Calculated properties

HSE06 ΔSCF on r2SCAN geometries predicts that an O atom (neighbours Ga at 1.86 Å (which has 4 O), In at 2.11 Å (5 O), In at 2.11 Å (5 O); 2.7 Å from the defect) at an O vacancy holding two H (charge 0; as two H on metals; the missing O was bonded to 2 In, 1 Ga and 1 Zn; nearest metals In at 2.0 Å, Ga at 2.3 Å, Zn at 2.6 Å, In at 2.6 Å and Zn at 3.5 Å) in low-density a-InGaZnO<sub>4</sub> (ρ = 4.75 g/cm³) (remark: not checked against measurements; a learned potential made the glass; includes a lasting rearrangement of the glass) has an O 1s BE shift vs. mean O BE of the defect-free film of 0.18 eV. PBEsol ΔSCF on HSE06 geometries gives an O atom (bonded to 1 Ga at 1.83 Å, 1 Al at 1.86 Å and 1 In at 2.24 Å; 1.8 Å from the defect's centre; 0.4 Å into the amorphous Al2O3 from the interface) at a Ga dangling bond (backed by two As and one O) (charge +1; 0.8 Å into the In0.5Ga0.5As from the interface) in a stack of Al<sub>2</sub>O<sub>3</sub>-covered, cation-terminated In<sub>0.5</sub>Ga<sub>0.5</sub>As(001) (remark: atoms' shifts narrowly missed their lab check; one small model of the interface; the alloy is an ordered stand-in) an O 1s chemical shift relative to the same atom in the absence of the defect of 0.49 eV, an O 1s initial-state shift referenced to the same atom without the defect of 0.64 eV and a contribution of final-state screening to the oxygen 1s XPS shift compared with the same atom without the defect of -0.15 eV. LAK ΔSCF on r2SCAN geometries predicts that an O atom (bonded to 1 Si at 1.64 Å and 1 Ta at 1.91 Å with an angle of 134°; 2.5 Å from the defect's centre; 2.0 Å into the amorphous SiO2 from the electrode's outer plane) at an O vacancy (3.9 Å into the amorphous SiO2 from the electrode's outer plane) in a stack of TaN(001)–amorphous SiO<sub>2</sub>–TaN(001) junction with O added at an areal density of 4.0 nm⁻² (remark: atoms' shifts narrowly missed their lab check; one small model of the interface; the shift's zero is unsure by a few tenths of an eV) has an O 1s binding energy minus its average over sites 3 to 5.5 Å from the metal in amorphous SiO<sub>2</sub> without the defect of -1.42 eV. LAK ΔSCF on r2SCAN geometries gives an O atom (neighbours In at 2.08 Å (which has 6 O), In at 2.17 Å (6 O), In at 2.28 Å (5 O), In at 2.29 Å (6 O)) in amorphous InZnO_x (In/Zn = 5/1) (defect-free, quenched sample 7) (remark: not checked against measurements; a learned potential made the glass) an O 1s BE shift vs. mean O BE of the defect-free film of 0.14 eV. LAK ΔSCF on r2SCAN geometries gives an O atom (neighbours Zn at 1.87 Å (which has 3 O), Zn at 2.06 Å (4 O), In at 2.23 Å (5 O), In at 2.30 Å (5 O); 3.11 Å from the defect) at an O vacancy (charge +2; the missing O was bonded to 2 In and 2 Zn; nearest metals Zn at 2.3 Å, In at 2.3 Å, In at 2.4 Å, Zn at 2.9 Å and Zn at 3.2 Å) in a-In–Ga–Zn–O with cation ratio In:Ga:Zn = 1:1:2 (remark: not checked against measurements; a learned potential made the glass; includes a lasting rearrangement of the glass; without the cell's charged background, about 0.2 eV higher per unit of positive charge) an O 1s BE shift vs. mean O BE of the defect-free film of 0.45 eV. HSE06 ΔSCF gives an O atom (bonded to 2 Ge at 1.76 Å with an angle of 136°; 3.5 Å from the defect's centre; 0.9 Å into the amorphous GeO2 from the interface) at a Ge dangling bond (backed by three Ge) (charge 0; spin moment 1 μB; 1.5 Å into the Ge from the interface) in a stack of Ge(001) with an overlayer of GeO<sub>2</sub> (remark: atoms' shifts narrowly missed their lab check; one small model of the interface; the mean of any spin-split line) an O 1s chemical shift relative to the same atom in the absence of the defect of -0.06 eV. RPBE ΔSCF on r2SCAN+rVV10 geometries predicts that an O atom (bonded to H and O) of intact adsorbed H2O2 on W(110) (clean surface) (coverage 0.88 per nm²) (remark: not checked against measurements; at best metastable, as a reacted form is lower) has a vacuum-referenced O 1s binding-energy shift ΔE<sub>b</sub> (adsorbate-free work function φ added) from O attached to H and O in gaseous H<sub>2</sub>O<sub>2</sub> of -5.11 eV. r2SCAN ΔSCF predicts that an O atom (neighbours Ga at 1.85 Å (which has 4 O), Ga at 1.88 Å (4 O), Ga at 1.89 Å (4 O); 2.5 Å from the defect) at an O vacancy holding one H (charge +1; as H on metal; the missing O was bonded to 3 Ga; nearest metals Ga at 1.8 Å, Ga at 2.0 Å, Ga at 2.5 Å, Ga at 3.4 Å and In at 3.6 Å) in a-In–Ga–Zn–O with cation ratio In:Ga:Zn = 1:4:1 (remark: not checked against measurements; a learned potential made the glass; without the cell's charged background, about 0.2 eV higher per unit of positive charge) has an O 1s BE shift vs. mean O BE of the defect-free film of 1.03 eV. LAK ΔSCF on r2SCAN geometries gives an O atom (of a hydroxyl; neighbours Ga at 1.93 Å (which has 5 O), Ga at 1.94 Å (4 O); H at 0.970 Å; 0.97 Å from the defect) at interstitial H (charge +1; as a hydroxyl; nearest metals Ga at 2.5 Å, Ga at 2.5 Å, Zn at 2.9 Å, In at 3.0 Å and In at 3.9 Å) in amorphous In-Ga-Zn oxide (In:Ga:Zn = 1:2:1) (remark: a learned potential made the glass; without the cell's charged background, about 0.2 eV higher per unit of positive charge) an O 1s BE shift vs. mean O BE of the defect-free film of 2.24 eV. PBEsol ΔSCF on HSE06 geometries predicts that an O atom (bonded to 2 Si at 1.62 to 1.64 Å with an angle of 135°; 3.7 Å from the defect's centre; 0.2 Å into the amorphous SiO2 from the interface) at interstitial H (charge +1; 1.7 Å into the Si from the interface) in a stack of Si(110) with an overlayer of SiO<sub>2</sub> (remark: atoms' shifts narrowly missed their lab check; one small model of the interface) has an O 1s binding energy shift relative to the average inside the defect-free amorphous SiO<sub>2</sub> of -0.57 eV, a ΔE<sub>init</sub>(O 1s) relative to the mean binding energy inside defect-free a-SiO<sub>2</sub> of 0.51 eV and a screening contribution to the O 1s binding-energy shift with respect to the average inside the a-SiO<sub>2</sub> without the defect of -1.08 eV. RPBE ΔSCF on r2SCAN+rVV10 geometries predicts that an O atom (bonded to 3 Ta of the surface) of reacted OH (split into O (on Ta) and H (on Ta)) on bare Ta(110) (coverage 0.81 per nm²) (remark: not checked against measurements; other products may be lower) has a shift in O 1s core ionisation energy (binding energy plus adsorbate-free surface work function) relative to oxygen attached to 2 H in H<sub>2</sub>O gas of -4.68 eV. PBEsol ΔSCF on HSE06 geometries gives an O atom (bonded to 3 Al at 1.74 to 1.90 Å; 2.2 Å from the defect's centre; 3.0 Å into the amorphous Al2O3 from the interface at the Ga face (0001) of Al0.25Ga0.75N) at an O vacancy (charge 0; 3.6 Å into the amorphous Al2O3 from the interface at the Ga face (0001) of Al0.25Ga0.75N) in a stack of Al2O3 on Al0.25Ga0.75N(0001) (remark: atoms' shifts narrowly missed their lab check; one small model of the interface; the glass has partly ordered) an O 1s chemical shift relative to the same atom in the absence of the defect of 0.10 eV, an O 1s initial-state shift referenced to the same atom without the defect of 0.30 eV and a contribution of final-state screening to the oxygen 1s XPS shift compared with the same atom without the defect of -0.20 eV. PBEsol ΔSCF on HSE06 geometries gives an O atom (bonded to 1 Si at 1.66 Å and 2 Hf at 2.01 to 2.36 Å; 5.2 Å from the defect's centre; 1.1 Å into the amorphous HfO2 from the interface) at an O vacancy with added H (charge +3; 0.9 Å into the amorphous HfO2 from the interface) in a stack of non-crystalline HfO<sub>2</sub> layer over a non-crystalline SiO<sub>2</sub> underlayer (remark: atoms' shifts narrowly missed their lab check; one small model of the interface; includes a wider rearrangement of the stack; atoms move off their sites; the passivant doesn't stay bonded at the defect) an O 1s chemical shift relative to the same atom in the absence of the defect of 1.15 eV, an O 1s initial-state shift referenced to the same atom without the defect of 1.25 eV and a contribution of final-state screening to the oxygen 1s XPS shift compared with the same atom without the defect of -0.10 eV. LAK ΔSCF on r2SCAN geometries predicts that an O atom (neighbours Ga at 1.83 Å (which has 5 O), Ga at 1.99 Å (6 O), In at 2.14 Å (5 O), In at 2.36 Å (5 O); 2.85 Å from the defect) at an O vacancy (charge 0; the missing O was bonded to 4 In; nearest metals In at 1.7 Å, In at 2.3 Å, In at 2.6 Å, In at 2.7 Å and Ga at 2.9 Å) in amorphous InGaO_x (In/Ga = 3/1) (remark: not checked against measurements; a learned potential made the glass; it may ionize in a larger cell) has an O 1s BE shift vs. mean O BE of the defect-free film of 0.36 eV. HSE06 ΔSCF on r2SCAN geometries gives an O atom (neighbours Ga at 1.84 Å (which has 4 O), Ga at 1.93 Å (5 O), Zn at 1.97 Å (4 O)) in amorphous Ga-Zn oxide (Ga:Zn = 5:1) (defect-free, quenched sample 4) (remark: not checked against measurements; a learned potential made the glass) an O 1s BE shift vs. mean O BE of the defect-free film of -0.34 eV. r2SCAN ΔSCF predicts that a random atom in a-In–Ga–Zn–O with cation ratio In:Ga:Zn = 2:1:1 (defect-free) (remark: not checked against measurements; a learned potential made the glass) has an O 1s core-level binding energy shift relative to the O average in the defect-free film, averaged over the 7 sites bonded to 3 In and 1 Ga of 0.16 eV, a mean shift in O 1s core-electron binding energy (ΔCEBE) across the 7 sites whose first coordination shell is 4 In, measured from the O average in the defect-free film of -0.20 eV and a mean O 1s core-level binding-energy shift over the 4 sites bonded to 1 In, 2 Ga and 1 Zn (relative to the O mean in the defect-free film) of 0.59 eV.